Simulation summary

Compound  Case  Method  Remark  ¹¹⁵In quadrupole coupling C_Q (eQV_zz/h) [MHz]
amorphous InGaZnO4 (a-InGaZnO4)  In atom (bonded to 6 O at 2.05 to 2.50 Å), defect-free, quenched sample 4  HSE06 on r²SCAN geometries  such values missed their lab check, which had only other elements; a learned potential made the glass  -122